First-principles data

When La7Sn (Fm-3m, #225) is calculated with r2SCAN meta-GGA, the n(La 5d) per atom summed over filled states is 2.3, the barycentre of the filled part of the La 5d band referenced to the Fermi energy is -0.98 eV, the n(La 4f) per atom summed over filled states is 0.1, the barycentre of the filled part of the La 4f band referenced to the Fermi energy is -0.60 eV, the n(Sn 5s) per atom summed over filled states is 1.4 and the barycentre of the filled part of the Sn 5s band referenced to the Fermi energy is -6.84 eV. When Ca3Mg2Au2P4 (P-3m1, #164) is calculated with r2SCAN meta-GGA, the n(Au 5d) per atom summed over filled states is 9.6, the barycentre of the filled part of the Au 5d band referenced to the Fermi energy is -5.92 eV, the n(P 3p) per atom summed over filled states is 4.8 and the barycentre of the filled part of the P 3p band referenced to the Fermi energy is -3.57 eV. When Rb2RuCl4F2 (C2/m, #12) is calculated with r²SCAN+rVV10, the G-modulus is 8.8 GPa, the modulus of elasticity in tension is 22.3 GPa, the ν is 0.27, the density ρ is 3.43 g/cc, the bulk modulus (K) is 15.8 GPa and the elastic anisotropy (universal index) is 0.39. When Cu6ScO8I (Fm-3m, #225) is calculated with HSE06 hybrid DFT, the calculated electronic band gap is 0.0 eV. We ran r2SCAN meta-GGA on Ta3Nb3B4 (Amm2, #38) and found that its n(Ta 5d) per atom summed over filled states is 3.9, its barycentre of the filled part of the Ta 5d band referenced to the Fermi energy is -2.73 eV, its n(Nb 4d) per atom summed over filled states is 4.2, its barycentre of the filled part of the Nb 4d band referenced to the Fermi energy is -2.42 eV, its n(B 2p) per atom summed over filled states is 2.6 and its barycentre of the filled part of the B 2p band referenced to the Fermi energy is -3.53 eV. When CsTl2PuI6 (P1, #1) is calculated with r²SCAN+rVV10, the calculated min. direct gap is 1.03 eV and the calculated band gap with SOC is 0.84 eV. When RhIrZn6 (Pmm2, #25) is calculated with r2SCAN meta-GGA, the interband part of Im ε(ω) at a photon energy of 3 eV is 10 and the interband part of Im ε(ω) at a photon energy of 5 eV is 9.0. We ran r2SCAN meta-GGA on MgPd6Cu2 (P-3m1, #164) and found that its E_f is -0.2 eV/atom. We ran r2SCAN meta-GGA on K2LaBiO4 (P2/m) and found that its electron mass parallel to the b-axis is 0.30 m0, its electron effective mass along an axis tilted 3 degrees from [101] is 0.79 m0 and its conduction-band effective mass along the [10−1] axis is 8.7 m0. We ran r2SCAN meta-GGA on Ni9IrGa2 (P4/mmm) and found that its main component V_zz of the EFG tensor at Ga is 0.02 ×10²¹ V/m². We ran r2SCAN meta-GGA on CuCrTaS4 (Imma, #74) and found that its intraband plasma frequency is 2.25 eV, its rms Fermi velocity ⟨v_F²⟩^(1/2) is 3.31 ×10⁵ m/s, its resistivity–mean free path product (ρλ) is 34.6 ×10⁻¹⁶ Ω m², its minimum plasma energy ħω_p is 1.78 eV, its largest intraband plasma frequency is 2.91 eV and its resistivity–mean free path product along the best axis is 23.2 ×10⁻¹⁶ Ω m². When Fe5CoRh2 (I4/mmm, #139) is calculated with r2SCAN meta-GGA, the interband part of Im ε(ω) at a photon energy of 0.5 eV is 46, the interband part of Im ε(ω) at a photon energy of 0.75 eV is 44, the interband part of Im ε(ω) at a photon energy of 1 eV is 47, the interband part of Im ε(ω) at a photon energy of 1.25 eV is 32, the interband part of Im ε(ω) at a photon energy of 1.5 eV is 25 and the interband part of Im ε(ω) at a photon energy of 2 eV is 23.